Zr<sub>2</sub>Lu<sub>3</sub>YP<sub>6</sub> in Amm2, #38, +1.5% (010) biaxial strain by r2SCAN+SOC → calculated E<sub>g</sub> 0.00 eV